Simulation summary

Formula	Symmetry	Case	Method	Remark	Result
amorphous multicomponent oxide with In, Ga and Zn cations in a mole ratio of 2:3:1	-	O atom (bonded to 2 In and 1 Ga at 1.84 to 2.17 Å), quenched structure 8, no defects	HSE06 on r2SCAN geometries	such values missed their lab check; a learned potential made the glass	nuclear quadrupole coupling constant C_Q of ¹⁷O 6.61 MHz
substitutional Ir at the Co site 3.0 Å below the Co/Si-terminated CoSi(100) surface	-	-	rev-vdW-DF2	this method missed its lab check on pure metals; the clean slab may be magnetic	Ir-for-Co substitutional energy E_subst (reference states: pure solid Ir, pure ferromagnetic solid Co) 0.21 eV
reaction MoH2(EtCp)2* → MoH2(cyclo[C(CH2CH2)CHCHCHCH])(EtCp)* + H* on Mo(110) precovered with 9.1 CO per nm²	-	supercell area of 1.75 nm²	harmonic transition-state theory on optB88-vdW//rev-vdW-DF2	the same calculation in rev-vdW-DF2 missed its lab check on clean surfaces' barriers; the barrier may be far too high, as the path may not begin at the reactant's lowest pose; may be too fast, as any rise to the separated fragments isn't counted	base-10 logarithm of the reaction probability per incident gas molecule at 300 °C, if not blocked by the layer -4.6
(10-14) surface of NiCl2	-	reaction Ni* + Cl* + Hacnac(g) → Ni(acnac)* + HCl(g) (acnac = 4-iminopent-2-en-2-olate) at a top Ni atom (originally bonded to 5 Cl), 1.44 nm² supercell	rev-vdW-DF2//r2SCAN+rVV10	not checked against measurements	ΔE_uptake of the ligand 0.02 eV
the reaction Ru(cymene)(chd)* + O* → Ru(cyclo[C(CH(CH3)2)CHCHC(CH2)CHCH])(chd)* + OH* on Ru(0001) precovered with 5.0 O per nm²	-	1.59 nm² cell, chd: 1,3-cyclohexadiene, cymene: p-cymene	rev-vdW-DF2	-	stretched C-H bond length in the TS geometry (bond breaking) 1.38 Å; TS H···O distance (bond formation) 1.41 Å; imaginary frequency of the transition state (magnitude, rigid slab) 1412 cm-1; net QTAIM charge on the adsorbate in the transition state -0.59 e; ZPE correction to the forward barrier -0.22 eV
O vacancy near the interface of amorphous HfO2 on monolayer WS2	-	3-coordinate site (bonded to Hf) in a-HfO2, 1.6 Å away from interface 2, electron chemical potential at the single-layer WS2 VBM, O2 molecules as reservoir	HISS	one site in one model; not checked against measurements	E_f (q = 0) 6.07 eV
ZnO (zinc oxide)	-	nitrogen–silver defect pair (N(O)–Ag(Zn)), charge 0, spin 1, about C1 symmetry, nucleus: O with 3 Zn at 1.94 to 1.95 Å and 1 Ag at 2.23 Å, 3.46 Å from the atom with the most spin	HSE06	the ground state is unsure	atomic p spin population ρ_p (PAW sphere) 0.056 electrons
indium gallium oxide (amorphous, 3 In per 1 Ga)	-	O atom (bonded to 3 In and 1 Ga at 1.98 to 2.28 Å), quenched structure 5, no defects	HSE06 on r2SCAN geometries	such values missed their lab check; a learned potential made the glass; the sign means little, as η is near 1	nuclear quadrupole coupling constant C_Q of ¹⁷O -1.66 MHz
gaseous Mn(allyl)2	-	name: bis(allyl)manganese	binary-encounter-Bethe (BEB) theory on G0W0 levels//ωB97X-D3(BJ)	not checked against measurements; a ground state's spin is unsure	electron-impact ionization rate constant (Maxwellian EEDF, T_e = 2 eV) 1.3e-15 m³/s; electron-impact ionization rate constant (Maxwellian EEDF, T_e = 3 eV) 7.1e-15 m³/s; electron-impact ionization rate constant (Maxwellian EEDF, T_e = 5 eV) 3.6e-14 m³/s; electron-impact ionization rate constant (Maxwellian EEDF, T_e = 10 eV) 1.6e-13 m³/s
the reaction Ti(N(CH3)2)* + H* → Ti* + HN(CH3)2* on Si/Ti-terminated Ti5Si3(0001)	-	-	rev-vdW-DF2	the program warned about an electronic state; the saddle is only one stage's, and another may be higher; DFT didn't follow the whole path	stretched Ti-N bond length in the TS geometry (bond breaking) 2.20 Å; TS N···H distance (bond formation) 1.32 Å; imaginary frequency of the transition state (magnitude, rigid slab) 1158 cm-1; ZPE correction to the forward barrier 0.00 eV
gaseous Al(CF3)Cl	-	name: chloro(trifluoromethyl)aluminium	binary-encounter-Bethe (BEB) theory on Hartree-Fock orbitals with an ωB97M-V threshold	this method missed its lab check	peak electron-impact total ionization cross section (TICS) 9.68 Å²
Si (silicon)	-	gold–aluminum defect pair (Au(Si)–Al(Si)), most stable configuration of each charge state	HSE06	-	E_f(strained) − E_f(unstrained) for q = -1 at E_F = E_VBM, hydrostatic ΔV/V_0 = -1.5% 64 meV; E_f(strained) − E_f(unstrained) for q = -1 at E_F = E_VBM, hydrostatic ΔV/V_0 = +1.5% -66 meV; E_f(ε) − E_f(0) for charge state q = -1 with E_F at the VBM, biaxial strain ε = -2% in the (001) plane, most favorable orientation -148 meV; E_f(ε) − E_f(0) for charge state q = -1 with E_F at the VBM, biaxial strain ε = +2% in the (001) plane, most favorable orientation -401 meV; ΔE_form (-1% strain, uniaxial stress ∥ [110], q = -1, E_F at VBM, most stable orientation) -117 meV; ΔE_form (+1% strain, uniaxial stress ∥ [110], q = -1, E_F at VBM, most stable orientation) -163 meV
GaP (gallium phosphide)	F-43m, #216	C_P at the Ga core of the 30° Shockley partial dislocation, Burgers vector 1/6⟨112⟩, line along ⟨110⟩, glide plane (111), core structure: glide set, with its core atoms paired along the line, one defect per 15.4 Å of line	r²SCAN	-	nearest-neighbour distance of C in the bulk, charge state -1 2.03 Å; net charge on the carbon atom from Löwdin population analysis, for the bulk defect with total charge -1 -0.76 e
thermal ALD of Rh on Rh(100) using Rh(CH2CHCH2)(CO)2 and NH3	-	doses: 10 Pa for 2 s then 100 Pa for 10 s, with 5 s purges	a mean-field microkinetic model on optB88-vdW//rev-vdW-DF2 (worse than guessing on published processes)	this model missed its lab check; the model has no sink for the precursor's carbon, so any that stays limits growth; saturation is unsure, as dense layers rebuild the surface; no growth of Rh, with solid C favoured; that may be false, as this functional puts deposition too far uphill	net Rh growth per cycle at 100 °C 0.00 atoms/nm²; net Rh growth per cycle at 200 °C 0.00 atoms/nm²; net Rh growth per cycle at 300 °C 0.014 atoms/nm²; net Rh growth per cycle at 400 °C 0.11 atoms/nm²
TiSi2	Fddd	free-standing 2.98 nm thick (001) film, with a the shortest axis and c the longest, 14 atomic layers, with 5.1 N atoms/nm² adsorbed in an ordered layer on the top face, 300 K, current along [100]	PBEsol on rescaled r2SCAN geometries	not checked against measurements; functionals differ widely on its moments	G_ball/W 20.8 G₀/nm; Sharvin conductance per unit area 0.542 ×10¹⁵ S/m²; Sharvin conductance per unit area relative to the bulk value 0.806; σ/σ_bulk (same constant τ) 0.606; ballistic conductance ratio G/G_clean (same crystallographic direction) 0.992
Al substituting for Hf in amorphous HfO2 sandwiched between Ru(0001) electrodes	-	5.5 angstrom from the electrode's outer atomic plane at interface no. 1, inside non-crystalline HfO2, bonding partners 8 O, 10.5×10¹³ per square centimetre	r²SCAN	one site in one model; includes a wider rearrangement of the stack; not checked against measurements	formation energy with E_F pinned to the electrode's Fermi level, against fcc Al and hcp Hf 1.91 eV
amorphous In-Ga oxide (In:Ga = 2:1)	-	O atom (neighbours Ga at 1.85 Å (which has 5 O), Ga at 1.96 Å (5 O), In at 2.08 Å (5 O)), defect-free, quenched sample 5, 1 eV broadening, energy scale calibrated to ZnO's measured peak	r2SCAN with a full core hole	not checked against measurements; a learned potential made the glass	oxygen K-edge photoabsorption cross section at peak 1 of 2 1.23 Mb; peak absorption cross section at the oxygen K edge (2nd peak out of 2) 0.66 Mb
GaN (gallium nitride)	-	vacancy–phosphorus defect pair (V(N)–P(N)), N↑ − N↓ equivalent to 0 μB at q = +1 and 1 μB at q = 0, higher-lying local minimum at q = +1	HSE06	such values missed their lab check	emission linewidth at 0 K for hole capture by the 0 charge state 0.39 eV
α-Al2O3	R-3c	Tc on Al's site, charge +1, spin 3/2, about C3 symmetry, nucleus: Tc with 6 O at 1.96 to 2.00 Å, part of the defect and with the most spin	DD-PBE0 on HSE06 geometries	transition-metal guests' couplings missed their lab check; the orbital term is left out, and may be large	a_iso for technetium-99 -381 MHz; technetium-99 anisotropic hyperfine coupling b (A∥ = a + 2b) 2.04 MHz
clean (111) surface of Al	-	reaction B2H6 → H* + B2H5* (dissociative adsorption), 1.10 nm² supercell	transition-state theory on rev-vdW-DF2//r2SCAN+rVV10	r2SCAN+rVV10 missed its lab check on barriers	log10 of the rate coefficient in s⁻¹ for crossing the barrier out of the adsorbed state at 300 °C 3.9; log10 of the rate coefficient in s⁻¹ for crossing the barrier out of the adsorbed state at 400 °C 5.1
AlN (aluminum nitride)	-	magnesium–hafnium defect pair (Mg(Al)–Hf(Al)), most stable configuration of each charge state	HSE06	not checked against measurements	E_f(strained) − E_f(unstrained) for q = +1 at E_F = E_VBM, hydrostatic ΔV/V_0 = -1.5% 262 meV; E_f(strained) − E_f(unstrained) for q = +1 at E_F = E_VBM, hydrostatic ΔV/V_0 = +1.5% -256 meV; strain-induced shift in formation energy under -2% in-plane biaxial strain on (001), q = +1, E_F = E_VBM 556 meV; strain-induced shift in formation energy under +2% in-plane biaxial strain on (001), q = +1, E_F = E_VBM -569 meV; ΔE_form (-1% strain, uniaxial stress ∥ [100], q = +1, E_F at VBM, most stable orientation) 93 meV; ΔE_form (+1% strain, uniaxial stress ∥ [100], q = +1, E_F at VBM, most stable orientation) -102 meV
monoclinic hafnia	P21/c, #14	mercury substituting for hafnium, charge -1, spin 1/2, about C1 symmetry, nucleus: Hg with 6 O at 2.12 to 2.40 Å, part of the defect, 2.21 Å from the atom with the most spin	PBEsol on HSE06 geometries	-	atomic spin population (Voronoi partitioning) 0.198 electrons
gaseous GeH2(tBu)	-	name: (tert-butyl)dihydridogermanium	binary-encounter-Bethe (BEB) theory on G0W0 levels//ωB97X-D3(BJ)	not checked against measurements	total electron-impact ionization cross section at 10 eV 0.340 Å²; total electron-impact ionization cross section at 12 eV 0.946 Å²; total electron-impact ionization cross section at 15 eV 2.81 Å²; total electron-impact ionization cross section at 20 eV 6.76 Å²; total electron-impact ionization cross section at 30 eV 12.2 Å²; total electron-impact ionization cross section at 50 eV 16.0 Å²
N substituting for O near the a-Al2O3/a-InGaZnO4 interface	-	mixed Ga/In/Zn coordination (1/2/1), 2.7 Å inside a-InGaZnO4 from interface 2	HSE06	one site in one model	net spin polarization N↑ − N↓ in charge state 0 1 Bohr magnetons; nearest-neighbour distance of the N atom (N–Ga), q = 0 1.903 Å; IAO partial charge on N (charge state 0) -0.79 e; highest Hirshfeld atomic spin density, on N, q = 0 0.78 Bohr magnetons